Mg₆CuAu₅ (Cmmm)
functional: DFT (r2SCAN)
density of states at the Fermi level with spin-orbit coupling: 0.27 per eV per atom

Y5CuBi3 (P-62m)
functional: r2SCAN+rVV10
density of states at the Fermi level with spin-orbit coupling: 0.70 per eV per atom

BaRhSn₂Ge (I4mm)
functional: DFT (r2SCAN)
density of states at the Fermi level with spin-orbit coupling: 0.44 per eV per atom

Hf₃ZnIn₂ (P4/mmm)
functional: DFT (r2SCAN)
density of states at the Fermi level with spin-orbit coupling: 0.55 per eV per atom